Q: What does PET-OMAD-S (machine-learned potential) give for SbSe3 (P4/mmm)?
A: The E_f is 0.1 eV atom⁻¹.

Q: What does DFT (PBEsol) give for Rb2KF3 (C2/c)?
A: The density is 3.526 g/cc, the mean NN distance is 2.716 Å, the a is 6.759 Å, the unit-cell edge length b is 11.70 Å, the c-axis length is 6.742 Å and the β (conventional cell) is 109.4 degrees.